First-principles data

r2SCAN+rVV10 gives an unsupported 5-cation-layer Hf₀.₅Zr₀.₅O₂ (111) slab cleaved from the monoclinic P21/c phase (hafnium and zirconium occupying alternate planes, 4 HF added to each face of the 49 Å² cell) (remark: not checked against measurements; sensitive to the arrangement of H; the k-mesh can miss a band edge) an electron affinity (face with the higher vacuum level) of 3.51 eV and an electron affinity (face with the lower vacuum level) of 3.47 eV. one-shot HSE06 on r2SCAN+rVV10 orbitals and geometries gives a polar o-phase (Pca21) ZrO₂ (001) film with 6 layers of metal ions and vacuum on both sides (c as the polar axis, each termination takes up 1 HCl per cell of area 27 Å², terminations named for their as-cleaved polarity) (remark: not checked against measurements; the film left that phase as it relaxed, and what it became depends on the search; sensitive to the arrangement of H; the k-mesh can miss a band edge) an electron affinity (polarization's positive face) of 3.72 eV.